Simulation summary

Crystal; Symmetry; System; Theory; Remark; Result
tetragonal Al2NiRu(110) slab; #123; 8.4 Å film; DFT-r2SCAN; -; density of states within about 0.2 eV of the Fermi level 0.489 states/eV per atom
LiGaTe2; -; (11-20) film, about 11 Å thick (on the ordered crystal's own axes), with S for the outermost Te; DFT-r2SCAN; -; electron affinity 4.2 eV
trigonal SSeSn; #156; two-dimensional crystal, 3 layers; PBE+D3(BJ); -; "mean distance to the nearest neighbour 2.642 Å; height between the outermost atoms 14.94 Å; mean spacing of the layers 5.929 Å"
trigonal AsBr3Cl2Mg4; #157; -; r2SCAN+rVV10; -; "calculated widest gap near the Fermi level 2.607 eV; calculated gap between filled and empty levels 2.607 eV"
monoclinic S7SeSn3Ti; #8; two-dimensional crystal, 1 layer; DFT-HSE06; -; electron affinity 5.7 eV
monoclinic Hf2Se5TeZr; #8; -; DFT (LDA); doubtful; density of states within about 0.2 eV of the Fermi level 0.118 states/eV per atom
tetragonal O6PbSrTiZr(100) slab; #82; 11.4 Å film; DFT-HSE06; -; electron affinity 2.7 eV
trigonal GaN3Sc2(10-10) slab; #164; 8.2 Å film; PW91; -; ionization energy 4.0 eV
orthorhombic Cd2Mg3S8Zn3; #35; -; DFT-r2SCAN; -; hole mass (harmonic mean over directions) 0.561 m_e
MgO; -; (110) film, about 8 Å thick, with Cd for the outermost Mg; DFT-PBE; -; electron affinity 4.3 eV
ilmenite-type MgSnO3; R-3; -; rigid-ion Morse (force field); -; bulk modulus 150 GPa
Hf2Zr3CN4; Cm; neutral N vacancy (site 2 of 4), 30-atom cell, from the pure elements; DFT (LDA); doubtful: it includes the strain energy of another functional's geometry; defect formation energy 3.9 eV